When trimethylindium adsorbed on a full inhibitor layer of (dimethylamino)trimethylsilane (bound by SiMe3(NMe2) + H* → SiC3H9* + C2H7N; 2.7 per nm²) on amorphous Al2O3 with 7.2×10¹⁴ OH/cm² (cell footprint 1.11 nm²) is calculated with r2SCAN+rVV10 (remark: one patch of a glass that a learned potential made; the slab has a lower form), the d_min(In_molecule–H_inhibitor) is 2.70 angstrom, the In height of the precursor above the pristine layer's top heavy atom is 0.4 angstrom and the adsorbate net charge from Bader analysis is 0.01 e.